SevenNet-0 (machine-learned potential) predicts that La2MgSiS6 (#148) has a G_VRH of 12.17 GPa, an isotropic Young's modulus in the Voigt–Reuss–Hill (VRH) scheme of 34.23 GPa, a C11 of 105.8 GPa, a C12 of 63.83 GPa, a C13 of 35.38 GPa and a C33 of 81.57 GPa.
PET-OMat-S+D3(BJ) (machine-learned potential) gives Zn8SeTe7 (#25) a G_VRH of 20.51 GPa, an isotropic Young's modulus in the Voigt–Reuss–Hill (VRH) scheme of 54.14 GPa, a Poisson's ratio (Hill) of 0.320, a longitudinal wave speed cL in a polycrystal of 3.702 km/s, an isotropic aggregate VS of 1.906 km/s and a Debye temperature from elastic wave velocities of 210.6 K.